Computed values

Formula	Space group	Case	Functional	Remark	Result
ZrCu2Zn	Fm-3m	(110) surface, 8.7 Å film	r²SCAN	-	surface energy 1.81 J/m2
tetragonal intermetallic TiCo2Al5	I4/mmm, tetragonal	ruthenium replacing cobalt, on 1 of 8 sublattice sites	LDA	doubtful: it includes the strain energy of another functional's geometry	substitution energy 0.28 eV
hexagonal yttrium platinum phosphide YPtP	P-6m2, hexagonal	scandium replacing yttrium, on 1 of 12 sublattice sites	rMS-RPBEl	-	density of states within about 0.4 eV of the Fermi level 0.370 states/eV per atom
tetragonal La2AsTe	P4/mmm, tetragonal	-	HSE06	-	density of states within about 0.4 eV of the Fermi level 0.364 states/eV per atom
Ca6Mg5Al	Immm	-	r²SCAN	-	lattice constant a 5.531 Å; lattice constant b 7.882 Å; lattice constant c 16.61 Å; density 1.784 g/cm³; mean distance to the nearest neighbour 3.342 Å; shortest distance between two atoms 3.294 Å
orthorhombic magnesium iridium phosphide MgIrP	Pnma, orthorhombic	-	PBEsol	without LO-TO splitting	highest zone-center phonon 443 cm-1
monoclinic vanadium cadmium chloride V2CdCl6	C2/m, monoclinic	niobium replacing vanadium, on 1 of 6 sublattice sites	DD-r2SCANH	not the ground state	largest spin moment on one atom 2.693 μB
Ca3MnGa3Ge2	P-62m	(10-10) surface, 12.0 Å film	HISS	doubtful	work function 2.93 eV
tetragonal intermetallic HfZr12Al3	P4/mmm, tetragonal	neutral vacancy on the aluminum sublattice (site 2 of 2), vs. pure elements, 32 atoms/cell	HSE06	doubtful: it includes the strain energy of another functional's geometry	formation energy 3.83 eV
La4SnSe3	I4/mmm	Ti substituting for Sn, 1 in 4	PBEsol	-	density of states within about 0.4 eV of the Fermi level 0.608 states/eV per atom; spin polarisation near the Fermi level 8.17 %; net spin moment of the cell 2.818 μB; largest spin moment on one atom 1.605 μB
orthorhombic cobalt nickel silicide CoNiSi	Pnma, orthorhombic	-	PET-OMat-S (machine-learned potential)	-	formation energy -0.49 eV/atom
tetragonal ordered Cd0.25Zn0.75Se	I-42m, tetragonal	-	r²SCAN	-	shear modulus (Hill average) 25.66 GPa; Young's modulus (Hill average) 67.64 GPa; elastic constant C11 83.31 GPa; elastic constant C12 51.48 GPa; elastic constant C13 51.46 GPa; elastic constant C33 82.07 GPa